First-principles data

N12-SX run on ordered In0.25Al0.75As (space group P3m1), (11-20) slab, film 8.2 angstroms in thickness finished: ionization energy = 5.6 eV
TASK run on FeMoO4Cl (space group P4/nmm), sheet, 1 layer (remark: not the ground state) finished: ionization energy = 8.8 eV
HSE06 run on KAg2SbSe4 (space group I-42m), (100) slab, film 17.5 angstroms in thickness finished: ionization energy = 5.5 eV
LDA run on AgHS (space group Ama2), (110) surface, 10.8 Å film finished: ionization energy = 5.4 eV
HISS+SOC run on zirconium titanium oxide Zr2TiO6 (space group P42/mnm), (100) slab, film 4.8 angstroms in thickness finished: ionization energy = 9.5 eV
AM05 run on calcium gold antimonide CaAuSb (space group P63mc), (11-20) slab, film 7.0 angstroms in thickness finished: ionization energy = 3.8 eV
PBEsol run on magnesium zinc oxide MgZn5O6 (space group C2/m), (100) slab, film 12.8 angstroms in thickness finished: ionization energy = 5.1 eV
SCAN+rVV10 run on cesium magnesium bromide Cs2MgBr4 (space group I4/mmm), (100) slab, film 13.4 angstroms in thickness finished: ionization energy = 5.7 eV
rVV10 run on magnesium molybdenum fluoride MgMoF6 (space group C2/m), freestanding sheet, layer count 2 finished: ionization energy = 6.4 eV
HSE06 run on Ga3SeS2, freestanding sheet (remark: doubtful) finished: ionization energy = 6.5 eV
r²SCAN+D3(BJ)-ATM run on NbSe2Br2 (space group C2/m), sheet, 2 layers finished: ionization energy = 5.4 eV
PBEsol run on Pb2SnS2Se (space group P-3m1), (10-10) slab, film 10.9 angstroms in thickness finished: ionization energy = 4.7 eV
r2SCAN run on Bi3SbSe6 (space group P21/m), (010) slab, film 8.2 angstroms in thickness finished: ionization energy = 5.4 eV
WC run on MgCd2S3 (space group Cmc21), (100) surface, 12.2 Å film finished: ionization energy = 6.2 eV
HSE06 run on LiZnCl3, sheet finished: ionization energy = 8.8 eV
r2SCAN run on cesium cerium iodide Cs2CeI6 (space group Fm-3m), (111) slab, film 6.8 angstroms in thickness finished: ionization energy = 6.1 eV
r²SCAN+rVV10 run on lead cadmium sulfide Pb3CdS4 (space group Imm2), (100) slab, film 8.1 angstroms in thickness finished: ionization energy = 5.0 eV
r2SCAN run on MgCdO2 (space group Pmmn), (010) surface, 9.0 Å film finished: ionization energy = 5.2 eV
WC run on strontium tin sulfide SrSnS2 (space group Pmn21), (100) slab, film 8.3 angstroms in thickness finished: ionization energy = 4.4 eV
TM run on InAlNSb (space group P3m1), (11-20) surface, 7.8 Å film finished: ionization energy = 4.7 eV
r2SCAN run on laurionite-type HPbOI, (010) slab, film 10.4 angstroms in thickness finished: ionization energy = 5.6 eV
HSE12 run on magnesium tin zinc oxide MgSnZn2O4 (space group Cm), (010) slab, film 5.0 angstroms in thickness finished: ionization energy = 5.3 eV
PBEsol+D3(BJ) run on Ga2AlN2P (space group Imm2), (100) slab, film 8.5 angstroms in thickness finished: ionization energy = 5.4 eV
HLE16 run on HgZnSe2 (space group I-42d), (110) surface, 6.3 Å film finished: ionization energy = 7.1 eV
r²SCAN-L run on CsBrF6 (cesium hexafluorobromate(V)) (space group R-3m), (11-20) slab, film 11.5 angstroms in thickness finished: ionization energy = 7.9 eV
rev-vdW-DF2 run on magnesium tin oxide Mg3Sn5O8 (space group Cmm2), freestanding sheet, layer count 2 (remark: doubtful) finished: ionization energy = 4.9 eV
HSE06 run on ordered SrS0.8Se0.2 (space group C2/m), (100) slab, film 6.1 angstroms in thickness finished: ionization energy = 4.0 eV
r2SCAN run on AgBr3 (space group R-3m), (11-20) surface, 6.3 Å film finished: ionization energy = 6.5 eV
PBEsol run on indium gallium telluride InGa2Te3, neutral Te vacancy (site 2 of 6) in a sheet, cell size N_atoms = 36 (remark: doubtful) finished: ionization energy = 5.1 eV
r2SCAN run on Cd3SSeTe (space group Imm2), (100) slab, film 8.7 angstroms in thickness finished: ionization energy = 5.7 eV
PBEsol+D3(BJ) run on ordered Mg0.25Zn0.75O (space group I4/mmm), (100) slab, film 4.3 angstroms in thickness finished: ionization energy = 4.8 eV
PBEsol run on rubidium calcium zinc selenide Rb2CaZn2Se4 (space group C2/m), (010) slab, film 4.1 angstroms in thickness finished: ionization energy = 4.5 eV